## HfZrO4 in Pc, La on Zr's site next to Si on Hf's site, polar orthorhombic phase, Hf and Zr in alternate (001) planes, charge 0, spin 1/2, about C1 symmetry, nucleus: Hf with 7 O at 2.09 to 2.32 Å, 3.44 Å from the atom with the most spin
HSE06 results
remark: a lower, rearranged state exists; the isotropic part lacks core polarization
isotropic ¹⁷⁷Hf hyperfine coupling a: -11.3 MHz
axial ¹⁷⁷Hf hyperfine coupling b (A∥ = a + 2b): 0.37 MHz